Within DFT-r2SCAN, the chlorine-on-oxygen substitutional defect in amorphous indium-gallium-zinc oxide (In:Ga:Zn molar ratio of 10:1:1) (at an O site originally bonded to In at 2.01 Å, In at 2.12 Å, In at 2.14 Å) (remark: a learned potential made the glass; not checked against measurements; one site in one model; includes a lasting rearrangement of the glass) is found to have a Fermi level, counted upwards from the conduction band minimum, at which the ion takes two electrons and parts into a neutral O vacancy and a distant ion (charge +1) of 0.69 eV. a short-circuited SrRuO₃/PbTiO₃/SrRuO₃ (001) capacitor with a tetragonal P4mm film and RuO₂-terminated electrodes (17 cation planes thick, ending in PbO, cubic perovskite SrRuO3 strained to fit the film, abrupt single-domain model, with La in place of all the outermost cations at its top interface, polarized away from the top interface, planes counted from the interface that the polarization points away from) was studied in r2SCAN+rVV10 (remark: not checked against measurements), where its polar cation–anion off-centring along the film normal in cation layer 7 equals 0.38 angstrom, its polar cation–anion off-centring along the film normal in cation layer 8 equals 0.29 angstrom, its polar cation–anion off-centring along the film normal in cation layer 9 equals 0.38 angstrom, its polar cation–anion off-centring along the film normal in cation layer 10 equals 0.29 angstrom, its polar cation–anion off-centring along the film normal in cation layer 11 equals 0.38 angstrom and its polar cation–anion off-centring along the film normal in cation layer 12 equals 0.29 angstrom. BCl₃ on the (101) surface of α-cristobalite SiO₂ carrying 4.9 Cl atoms per nm² (coverage 0.61 per nm², intact) was studied in HSE06-D3//r2SCAN+rVV10 (remark: not checked against measurements), where its electronic adsorption energy ΔE_ads, exothermic negative equals -0.36 eV. the reaction Si3H8* → SiH3SiHSiH3* + H* on Si-terminated IrSi(011) (axes b < a < c) precovered with 4.4 PF3 per nm² (1.57 nm² cell) was studied in harmonic transition-state theory on RPBE//rev-vdW-DF2 (remark: the reactant is unbound in this method, so this means little), where its log10 k_fwd (s⁻¹) at 200 °C equals -15.8, its log10 k_fwd (s⁻¹) at 300 °C equals -11.3 and its log10 k_fwd (s⁻¹) at 400 °C equals -8.2. Within DFT-r2SCAN, oxygen vacancy (V_O) close to the interface between amorphous HfO₂ and amorphous SiO₂ (2.0 Å into the amorphous HfO2 from interface 1) (remark: one site in one model; shallow levels aren't counted; the defect moves or rebonds away from this site; a lower structure may be missing) is found to have an energetically favored charge state with the Fermi level at the top of the valence band of amorphous HfO₂ of 2 e and a stable charge state with the Fermi level at the conduction band minimum of a-HfO₂ of -2 e. Within HSE06 on r2SCAN geometries, an O atom (bonded to 3 Ga; 2.65 Å from the defect) at an O vacancy holding one H (charge -1; as H on metal; the missing O was bonded to 1 In, 1 Ga and 2 Zn; nearest metals Zn at 1.9 Å, Zn at 2.0 Å, Ga at 2.0 Å, In at 2.2 Å and Zn at 2.8 Å) in amorphous In-Ga-Zn oxide (In:Ga:Zn = 1:3:6) (remark: such values missed their lab check; a learned potential made the glass; it may ionize in a larger cell; metals trap two of the electrons, and in HSE06 such forms are almost never as stable as charge +1) is found to have an oxygen-17 quadrupolar coupling C_Q of 4.90 MHz. a suspended 6-cation-layer-thick membrane cut parallel to the (101) plane of polar orthorhombic HfO₂ (Pmn2_1) (indexed on a 3.4 × 5.1 × 3.8 Å cell, with 1 H2O taken up on each face per 26 Å² cell, faces named by its polarization as cut) was studied in one-shot HSE06 on r2SCAN+rVV10 orbitals and geometries (remark: not checked against measurements), where its E_rel of the parent crystal (reference: bulk monoclinic P21/c) equals 136.2 meV per cation. Within transition-state theory on r2SCAN+rVV10, one adsorbed Os atom on an Au(111) substrate (remark: this method missed its lab check on barriers; only a scale, as the barrier is under 3 kT) is found to have a hopping rate per path in the easiest direction at 250 °C of 1.2e+11 s⁻¹ and a hopping rate per path in the easiest direction at 400 °C of 2.2e+11 s⁻¹. a 3-atom Al cluster on monolayer 1T-SnS2 (unreacted with the surface) was studied in DFT-PBEsol (remark: the same calculation in r2SCAN+rVV10 missed its lab check; rests on an intact structure that is metastable against reacting with the surface; the flat form isn't level), where its energy of the non-flat (heaped or upright) geometry referenced to the flat-lying geometry equals -0.28 eV. Within DFT (LDA), Ca,W-codoped polar orthorhombic HfO₂ (Pca2₁) with 6.25% Ca and 6.25% W on the cation sites (stress-free, one quasi-random Hf28Ca2W2O64 cell, uniform polarization reversal with oxygen crossing the cation planes, through Pbcm) (remark: the same calculation in r2SCAN+rVV10 missed its lab check; real films switch at far lower fields) is found to have a forward-switching intrinsic Ec, from the steepest gradient of the energy–polarization path of 18.6 MV/cm and a homogeneous-switching coercive field from the path's steepest slope, backward of 19.0 MV/cm. the polar Pca2₁ phase of ZrO₂ with 3.12 cat.% Zn and compensating vacancies on 1.56% of O sites ((001) film at 0% biaxial strain, one quasi-random Zr31ZnO63 cell, uniform polarization reversal through the tetragonal structure) was studied in r2SCAN+rVV10 (remark: not checked against measurements), where its energy barrier for polarization reversal equals 30.5 meV per formula unit, its end-point energy difference of the switching path (final minus initial) at fixed dopant arrangement equals 7.7 meV per formula unit and its spontaneous polarization Ps (half the switched charge along c) equals 49.1 μC/cm2. Within HISS, a substitutional vanadium atom in diamond (C) (net spin 1 μB at charge 0 and 2 μB at charge -1) (remark: such values missed their lab check) is found to have an E(q = 0, Req of q = -1) − E(q = 0, Req of q = 0) of 0.06 eV, a mean number of phonons emitted (Huang–Rhys factor) on relaxing in charge state 0 from the charge -1 geometry of 0.64, an effective vibrational quantum ħΩ at charge 0 along the generalized coordinate Q between charge states 0 and -1 of 93 meV, an E(q = -1, Req of q = 0) − E(q = -1, Req of q = -1) of 0.06 eV, a mean number of phonons emitted (Huang–Rhys factor) on relaxing in charge state -1 from the charge 0 geometry of 0.65 and an effective vibrational quantum ħΩ at charge -1 along the generalized coordinate Q between charge states 0 and -1 of 95 meV. Within harmonic transition-state theory on optB88-vdW//rev-vdW-DF2, the formation of SiH(CH₃)₂* and CH₃* from SiH(CH₃)₃* on the (0001) facet of Ru already carrying 5.9 CH₃* per nm² (1.02 nm² cell) (remark: the same calculation in rev-vdW-DF2 missed its lab check on clean surfaces' barriers; any barrier to entering the layer is left out; only an estimate, as no saddle converged; may be too fast, as any rise to the separated fragments isn't counted) is found to have a log10 of the reactive sticking probability at 300 °C, assuming no blocking by the layer of -5.2. Within r2SCAN + T-matrix and Boltzmann transport, Mn on Si's site in 4H-SiC (space group P63mc) (4H polytype, quasi-cubic (k) Si site, charge -1, 4 unpaired electrons, no free-carrier scattering, 1e20 defects/cm³, averaged over directions) (remark: this method missed its lab check on dopants that give free carriers; the defect's scattering is probably a little low; leaves out scattering by the defect's spin or reorientation; rough, as its electronic state depends on the k-points; sensitive to a small gap between the defect's levels) is found to have a lattice thermal conductivity (LTC) at T = 200 K of 281 W/(m·K), a lattice thermal conductivity (LTC) at T = 400 K of 125 W/(m·K) and a lattice thermal conductivity (LTC) at T = 600 K of 86.1 W/(m·K). Within DFT-r2SCAN, Ti migration by the vacancy mechanism in ZrC (space group Fm-3m) (on Zr's site, paired with a vacancy of Zr, rich limits set by the pure elements or spontaneous vacancies, ignoring other compounds) (remark: this method missed its lab check; a lower path may be missing; diffusion in real samples may be far faster) is found to have a Zr-rich activation energy for diffusion via equilibrium vacancies of 12.00 eV and a C-rich activation energy for diffusion via equilibrium vacancies of 10.85 eV. interstitial H near the interface of SiO2 on Si(001) (model 2) (0.1 Å into the Si from interface 1, bonded to 2 Si at charge +1, bonded to 1 Si at charge -1) was studied in TASK (remark: one site in one model; shallow levels aren't counted; includes a wider rearrangement of the stack; its rebonding leaves an atom further out short of a bond; its depth differs with its charge), where its q(EF = E_VBM), Si equals 1 e and its thermodynamically stable charge state for EF at the Si CBM equals -1 e.